DFT results

We ran r2SCAN+rVV10 on ScHf2NbO8 (scandium hafnium niobium oxide) (space group I-4, tetragonal) and found that its formation energy from the elements is -3.60 eV/atom.
When CaPd2As4 (calcium palladium arsenide) (space group I4/mmm, tetragonal) is calculated with HSE06, the formation energy from the elements is -0.48 eV/atom.
We ran r2SCAN on LuTaO4 (lutetium tantalum oxide) (space group I-4m2, tetragonal) and found that its formation energy from the elements is -3.45 eV/atom.
When Bi4SeTe5 (space group C2/m, monoclinic) is calculated with PET-OMat-S (machine-learned potential), the formation energy from the elements is -0.18 eV/atom.
When intermetallic Ca3Bi2 (space group R-3, rhombohedral) is calculated with LDA (remark: doubtful: it includes the strain energy of another functional's geometry), the formation energy from the elements is -0.95 eV/atom. Measurements on Ca3Bi2 (phase not stated) find a formation enthalpy of -126 kcal/mol (298 K).
We ran r2SCAN on InVO4-III and found that its formation energy from the elements is -2.31 eV/atom.
When HgZnTe2 (mercury zinc telluride) (space group R3m, rhombohedral) is calculated with r2SCAN, the formation energy from the elements is -0.36 eV/atom.
When LaNiAs (lanthanum nickel arsenide) (space group P63/mmc, hexagonal) is calculated with SevenNet-0 (machine-learned potential), the formation energy from the elements is -1.08 eV/atom.
When NaBaOH (space group P4/nmm) is calculated with RPA@r2SCAN, the formation energy from the elements is -1.50 eV/atom.
We ran SevenNet-0 (machine-learned potential) on La5ScIn2N2 (lanthanum scandium indium nitride) (space group I4/mmm, tetragonal) and found that its formation energy from the elements is -0.92 eV/atom.
We ran SCAN+rVV10 on intermetallic Hf2TaAl (space group P4/mmm, tetragonal) and found that its formation energy from the elements is -0.19 eV/atom.
We ran r2SCAN on intermetallic CaGa6 (space group P4/mmm, tetragonal) and found that its formation energy from the elements is -0.29 eV/atom.